First-principles data

| Compound | Symmetry | Functional | ΔE_f [eV per atom] |
|---|---|---|---|
| TiSn2O6 | P-421m | r2SCAN+rVV10 | -2.40 |